Simulation summary

Q: What does DFT (r2SCAN) give for MgSe2Y [R3m, No. 160]?
A: The nearest neighbours (Mg–Se) is 2.71 Å and the nearest neighbours (Y–Se) is 2.93 Å.

Task: estimate the DFT (r2SCAN) result for Pt12Sn3W [P4/mmm, No. 123].
Answer: site moments (W) 0.63 μB

Q: What does DFT (r2SCAN) give for InPd3Ti [C2/m, No. 12]?
A: The width of hyperbolic range is 0.00 eV and the mean interband ε2 from 800 to 2500 nm is 43.

Q: What does DFT (r2SCAN) give for AuScZn [Immm, No. 71]?
A: The colour CIELAB (L*) is 76, the colour CIELAB (a*) is 3, the colour CIELAB (b*) is 1 and the colour CIELAB (C*) is 3.